First-principles data

[r²SCAN+U] La3NiAl2O9 (space group P-3m1): ε″ (interband, 0.5 eV) = 9.2, ε″ (interband, 0.75 eV) = 0.46, ε″ (interband, 1 eV) = 0.69, ε″ (interband, 1.25 eV) = 4.1, ε″ (interband, 1.5 eV) = 3.6, ε″ (interband, 2 eV) = 1.2
[DFT (r2SCAN)] La3MgCu3 (space group Cmcm): ε″ (interband, 3 eV) = 7.3, ε″ (interband, 5 eV) = 5.2
[DFT (r2SCAN)] Cu10Al3 (space group P6_3/m): ε″ (interband, 0.5 eV) = 68, ε″ (interband, 0.75 eV) = 31, ε″ (interband, 1 eV) = 28, ε″ (interband, 1.25 eV) = 18, ε″ (interband, 1.5 eV) = 12, ε″ (interband, 2 eV) = 5.5
[DFT (r2SCAN)] LaNiRu (space group Imma): ε″ (interband, 3 eV) = 22, ε″ (interband, 5 eV) = 8.8
[DFT (r2SCAN)] La2Au2Zn3 (space group C2/m): ε″ (interband, 3 eV) = 8.9, ε″ (interband, 5 eV) = 6.9
[DFT (r2SCAN)] Rh2ZrGa (space group I4/mmm): ε″ (interband, 0.5 eV) = 23, ε″ (interband, 0.75 eV) = 13, ε″ (interband, 1 eV) = 13, ε″ (interband, 1.25 eV) = 14, ε″ (interband, 1.5 eV) = 15, ε″ (interband, 2 eV) = 19
[DFT (r2SCAN)] Ca3Y3Pd4 (space group Amm2): ε″ (interband, 0.5 eV) = 85, ε″ (interband, 0.75 eV) = 49, ε″ (interband, 1 eV) = 39, ε″ (interband, 1.25 eV) = 29, ε″ (interband, 1.5 eV) = 19, ε″ (interband, 2 eV) = 13
[DFT (r2SCAN)] SrMg6Zn2 (space group P4/mmm): ε″ (interband, 3 eV) = 3.4, ε″ (interband, 5 eV) = 1.2
[DFT (r2SCAN)] BaMgGa2Sn2 (space group P-3m1): ε″ (interband, 3 eV) = 12, ε″ (interband, 5 eV) = 5.7
[DFT (r2SCAN)] Pt7In3 (space group C2/m): ε″ (interband, 0.5 eV) = 67, ε″ (interband, 0.75 eV) = 40, ε″ (interband, 1 eV) = 33, ε″ (interband, 1.25 eV) = 33, ε″ (interband, 1.5 eV) = 32, ε″ (interband, 2 eV) = 28
[DFT (r2SCAN)] Ca2AuGa3 (space group Cm): ε″ (interband, 3 eV) = 13, ε″ (interband, 5 eV) = 5.6
[DFT (r2SCAN)] YZn3 (space group Cmcm): ε″ (interband, 3 eV) = 10, ε″ (interband, 5 eV) = 7.2
[DFT (r2SCAN)] ScIrAs (space group P-62m): ε″ (interband, 3 eV) = 17, ε″ (interband, 5 eV) = 11
[DFT (r2SCAN)] YScAl6 (space group P-6m2): ε″ (interband, 0.5 eV) = 49, ε″ (interband, 0.75 eV) = 29, ε″ (interband, 1 eV) = 32, ε″ (interband, 1.25 eV) = 31, ε″ (interband, 1.5 eV) = 30, ε″ (interband, 2 eV) = 29
[DFT (r2SCAN)] LaMnNiC2 (space group I-4m2): ε″ (interband, 3 eV) = 8.0, ε″ (interband, 5 eV) = 8.9
[r²SCAN+rVV10] rock-salt SnSe (space group Fm-3m): ε″ (interband, 3 eV) = 18, ε″ (interband, 5 eV) = 4.0